First-principles data

(1 0 0) tetragonal FeSi₂ surface | r²SCAN | surface energy 1.94 J/m2
LuAl3O6 (space group P212121) | r²SCAN | heat of formation -3.44 eV/atom
Cu2Ru2O5 (space group P-1) | r²SCAN | maximum magnetic moment on an individual atom 0.83 μB | Js 0.00 T | absolute spin polarisation at the Fermi level 6 %
Ca2MnAl3 (space group R-3m) | r²SCAN | shear elastic modulus 50 GPa | Young's modulus 116 GPa
bismuth ruthenium fluoride BiRuF₇ (space group P2₁/c) | r2SCAN+rVV10 (remark: the magnetic order is undecided) | maximum magnetic moment on an individual atom 1.14 μB | Js 0.00 T | energetic preference for ferromagnetism over the lowest-lying alternative ordering 0.0 meV per magnetic atom
LiNaB₄O₇ (space group Fdd2) | r²SCAN | average volume per atom 9.2 A^3/atom
nickel chromium oxide NiCr₃O₆ (space group R3) | r2SCAN+U | shear elastic modulus 98 GPa | Young's modulus 257 GPa
PuCuHg intermetallic (space group Imma) | r²SCAN | average volume per atom 20.4 A^3/atom